Crystal & Symmetry & System & Functional & Electron affinity [eV] \\
\hline
CuC2NH2Br & - & sheet & MGGAC & 3.70 \\
ordered AgTe$_{0.5}$S$_{0.5}$ (100) & Cmc2$_1$, #36 & 6.7 Å film & DFT (LDA) & 4.32 \\